Calculated properties

the gas-phase dissociative ionization e⁻ + BMe2(OPh) → BMe(OPh)⁺ + CH3 + 2 e⁻ was studied in CCSD(T)//ωB97X-D3(BJ) (remark: not checked against measurements), where its thermochemical threshold at 0 K equals 10.18 eV.
the gas-phase ligand exchange NbH3Cp2 + AlCl3 → NbH3CpCl + AlCpCl2 was studied in ωB97X-D3(BJ), where its length of the reacting Nb–C bond in the first reactant equals 2.37 angstrom, its Mayer bond order in reactant 1 of the Nb–C bond involved in the reaction equals 2.02, its Hirshfeld charge of Nb in the first reactant equals 0.41 e, its reacting Al-Cl bond distance in reactant 2 equals 2.07 angstrom, its Mayer bond order of the second reactant's reacting aluminum–chlorine bond equals 1.27 and its charge on the aluminum centre in the second reactant by Hirshfeld partitioning equals 0.54 e.
Mg-Mo co-doped h-BN-like AlN (37.5% Mg, 12.5% Mo of cation sites), constrained to be planar (σ = 0, single SQS configuration, Al24Mg18Mo6N48) was studied in HSE06 on r2SCAN+rVV10 geometries (remark: not checked against measurements; an electronic state is unsure; a structure has almost no gap, so the k-mesh may be too coarse; a structure wasn't relaxed in its final electronic state; sensitive to the k-mesh or electronic state), where its energy above the wurtzite phase equals 27.6 meV per formula unit.
Within rev-vdW-DF2, the band of the rock of CH3 bonded to N (mixed with the rock of CH3 bonded to C; the 3rd highest in wavenumber of 3 such; 2 modes per cell) at the reacting site after the step Hf(NEtMe)4 → Hf(NEtMe)3* + NEtMe* on clean (0001) surface of the β polymorph of Si3N4 (1.5 nm² surface cell) (remark: not checked against measurements; the product may have lower forms) is found to have an out-of-plane IR intensity per cell of 1.0 km/mol.
GaSb (F-43m) with Se on 3.12% of the Sb sites (5.5×10²⁰ cm⁻³) (periodic array of neutral dopants, at the undoped r2SCAN+rVV10 lattice, no spin-orbit coupling) was studied in LAK on r2SCAN geometries (remark: the same calculation in HSE06 missed its lab check), where its theoretical change in E_g on adding as many electrons to the undoped host in jellium equals -0.005 eV.
Within harmonic transition-state theory on optB88-vdW//rev-vdW-DF2, the reaction Ni(CH3N(CH3)CH2CHN(CH3)CH3)* → Ni* + CH3N(CH3)CH2CHN(CH3)CH3* on Ni(111) (remark: the same calculation in rev-vdW-DF2 missed its lab check on barriers) is found to have a base-10 logarithm of the forward reaction rate constant in s⁻¹ at 200 °C of 1.0, a base-10 logarithm of the forward reaction rate constant in s⁻¹ at 300 °C of 2.8, a base-10 logarithm of the forward reaction rate constant in s⁻¹ at 400 °C of 4.0 and a log10 k_b (s⁻¹ per site, unit coverages) at 300 °C of 7.4.
the aqueous cleavage of the Si-Cl bond of Si(SiH3)3-Cl (a cluster model of silicon after a halogen's etch) by F⁻ (6 further explicit waters, etchant at 1 mol/L, associative path) was studied in ωB97M-V/SMD//B3LYP-D4 (remark: this method missed its lab check; no saddle was found, so a constrained structure stands in for it), where its ΔG of TS2 vs. separated reactants (Si–Cl cleavage, 25 °C) equals -27.4 kJ mol⁻¹.
Within r2SCAN + Landauer transport, the nickel-containing Σ = 5 (001) twist boundary in face-centred cubic Cu (substitutional at Cu site, 1.56 solute atoms/nm²) (remark: this method missed its lab check on pure metals' clean boundaries; the solute hardly binds there; the solute's site lies off the boundary plane; may not be converged) is found to have a segregation-induced change in GB specific resistance of 0.017 fΩ m², a specific resistance of 0.175 fΩ m², an average reflection probability R of 16.3 % and a ballistic Landauer conductance per unit area of 0.9270 ×10¹⁵ S/m².
the reaction Al(acac)* → Al* + acac* on Al-terminated Ni2Al3(10-11) (acac: acetylacetonate) was studied in RPBE//rev-vdW-DF2, where its transition-state energy relative to the adsorbed reactant equals 0.87 eV.
amorphous aluminum tin zinc oxide (Al:Sn:Zn = 1:2:4 in atomic ratio) with interstitial hydrogen (12 sampled electron trap sites, E_F at the CBM) was studied in r2SCAN (remark: a learned potential made the glass; not checked against measurements), where its fraction of sites with stable charge state +1 equals 92 % and its fraction of sites with stable charge state -1 equals 8 %.
Within PBEsol on r2SCAN geometries, Be impurity in Ta2C (P-3m1, no. 164) (element-rich limits at μ_i = μ_i(pure element) or where a vacancy formation energy reaches zero, other compounds neglected) (remark: not checked against measurements) is found to have an equilibrium E_a for interstitial diffusion from the ground-state site, Ta-rich of 3.41 eV and an equilibrium E_a for interstitial diffusion from the ground-state site, C-rich of 3.33 eV.
the reaction H2* → 2 H* on Ir(111) precovered with 2.5 (Cp) per nm² (1.61 nm² cell) was studied in optB88-vdW//rev-vdW-DF2 (remark: the same calculation in rev-vdW-DF2 missed its lab check on clean surfaces' barriers; the saddle is mainly another motion than the bond's breaking), where its transition-state energy relative to the adsorbed reactant equals 0.25 eV, its reverse activation barrier from the separately adsorbed products equals 0.98 eV and its transition-state energy referenced to the vapor-phase reactant equals 0.11 eV.
Within RPBE//r2SCAN+rVV10, the reaction O-SiHMe2* + O3 → O-SiMe2(OOOH)* (oxidant's insertion; following O-H* + SiH2Me2 → O-SiHMe2* + H2; the grafted Si is bonded to one O of the surface) on OH-terminated α-cristobalite SiO2(101), 4.9 single SiOH/nm² (1.63 nm² supercell) (remark: not checked against measurements) is found to have a reactant adsorption energy (negative if bound) of 0.09 eV, a reaction energy with the separated reactants as the zero of energy, to the product of -2.97 eV and a reaction energy relative to the separated reactants, product at the best site found of -3.07 eV.
Interstitial H in diamond-cubic Ge (Fd-3m) (at the measured lattice, charge 0, spin 1/2, about D3d symmetry, nucleus: Ge with 4 Ge at 2.43 to 2.45 Å, 5.92 Å from the atom with the most spin, mean of 6 alike) was studied in PBEsol on HSE06 geometries (remark: this charge is never the stable one; probably depends on the cell's size), where its atomic spin population (Voronoi partitioning) equals 0.008 electrons.
Mo(N(CH3)2)4 adsorbed on Mo(321) precovered with 3.0 N(CH3)2 per nm² (1.67 nm² cell) was studied in rev-vdW-DF2, where its Mo–H bond distance in the adsorbate equals 2.06 angstrom and its C–H bond distance in the adsorbate equals 1.15 angstrom.
Within ωB97M-V/SMD//B3LYP-D4, aqueous-phase Zr–O bond breaking by the OH⁻ anion in zirconium silicate modeled by the ZrF3-OSi(OH)3 cluster (hydrolytic pathway, 1 M etchant, 3 added explicit waters) (remark: this method missed its lab check; the metal has fewer neighbors than in many solids, so may react far more easily than its film; the metal may hold too few waters; ωB97M-V's barriers on metals are below measured ones; forms with a further bridge, which can be much lower, were left out) is found to have an activation free energy at 25 °C (largest rise from the reactants or any earlier minimum) of 46.4 kJ mol⁻¹ and a log10(k_Eyring/s⁻¹) per bond at 25 °C with 1 mol/L etchant of 4.7.